orthorhombic Ni3Co3MoTa (Amm2), neutral cobalt-on-molybdenum antisite (Co_Mo), 32-atom cell, μi = μi(pure element) by DFT-r2SCAN (remark: doubtful: it includes the strain energy of another functional's geometry) -> energy of formation 0.0 eV